Simulation summary

With DFT (r2SCAN), we obtain for Bi on Ge's site next to P on Ge's site in diamond-cubic Ge in Fd-3m (at the measured lattice, charge 0, atom: P with 3 Ge at 2.36 Å, part of the defect) a Bader charge of P (ground state) of -0.61 e. Calculations on interstitial phosphorus diffusion in palladium (Pd) in Fm-3m, No. 225 (highest-energy TS for 3D migration, P neighbors: 6 Pd) with DFT (r2SCAN) (remark: run without spin, though r2SCAN would give the crystal moments) yield a Bader charge of P of 0.69 e and a Bader volume of P of 9.7 Å³. With RPBE, we obtain for interstitial phosphorus diffusion in nickel (Ni) in Fm-3m, No. 225 (FM order, highest TS for 3D diffusion, CN(P–Ni) = 6) a Bader charge of P of 0.03 e, a Bader volume of P of 11.2 Å³, a magnetic moment of P of 0.00 μB and a change in total magnetic moment from the perfect crystal of -3.7 μB. Calculations on a gallium-for-phosphorus substitution (GaP) in zinc-blende indium phosphide (charge +4, atom: P with 4 In at 2.55 to 2.72 Å and 1 Ga at 2.70 Å, 2.7 Å from the defect) with DFT (r2SCAN) yield a Bader charge of P (ground state) of -0.90 e and a change in the Bader charge of P (from the perfect crystal) of -0.06 e. With DFT (r2SCAN), we obtain for P bound to the Ti vacancy in titanium nitride (TiN) in Fm-3m, No. 225 (P at a site neighboring 3 N) a Bader charge of P of 2.19 e and a Bader volume of P of 6.9 Å³. Calculations on an extra P atom in amorphous Ru70Ta30 (relaxed from the largest voids, mean over sites) with DFT (r2SCAN) (remark: a learned potential made the glass) yield a Bader charge of P (at the easiest hop's saddle) of -0.54 e, a Bader volume of P (at the easiest hop's saddle) of 13.6 Å³, a magnetic moment of P (at the easiest hop's saddle) of 0 μB and a distance from P to its nearest atom (at the easiest hop's saddle) of 2.25 Å. Calculations on phosphorus in an interstitial position (P_i) in titanium disilicide (TiSi2) in Cmcm, No. 63 (secondary low-energy P kick-out site at Si, neighbours 3 Si + 4 Ti, off-site Si relaxation, 0.38 Å from the nearest ideal Si site) with DFT (r2SCAN) yield a Bader charge of P of -1.48 e and a Bader volume of P of 17.7 Å³.